Simulation summary

compound  symmetry  functional  modulus of rigidity [GPa]  E [GPa]
Ce3Ni3Sb4  I-43d  r²SCAN+rVV10  61  153
B$_2$SeS  R3m  r²SCAN+rVV10  44  104
Al$_2$InN$_3$  Cmc2$_1$  r2SCAN  104  262
ZrNF  P2$_1$/c  r²SCAN+rVV10  69  181
Zr$_3$TeO$_8$  P2$_1$/c  r2SCAN  36  94
Be9C3N2  Pnnm  r2SCAN  196  446
AlIn$_2$N$_3$  Imm2  r2SCAN  75  194
Cs$_2$Ni$_5$Co$_2$O$_{14}$As$_2$  P$\bar{1}$  r²SCAN+U+rVV10  39  101